Calculated properties

Compound	Symmetry	Case	Functional	Total magnetization of the cell [μB]	Maximum site-projected spin moment [μB]
Al$_4$CuInO$_8$	F$\bar{4}$3m, No. 216	neutral missing Cu atom, 56-atom cell	DFT (r2SCAN)	1	0.279
Br$_2$Cl$_2$Cs$_2$Pt	Pmm2, No. 25	O on the Br site, 1 in 8	DFT (r2SCAN)	1	0.540